DFT results

With r2SCAN+rVV10 with HSE06 band edges, we obtain for Fm-3m ZrO2(111) on P42/mnm TiO2(100) a valence band step from TiO₂ to ZrO₂ of -0.348 eV and a conduction band step from TiO₂ to ZrO₂ of 1.27 eV.

With r2SCAN+rVV10 with HSE06 band edges, we obtain for F-43m VFeSb(100) on Cmce LaOS(201) a valence band step from LaOS to VFeSb of 0.00765 eV and a conduction band step from LaOS to VFeSb of -1.06 eV.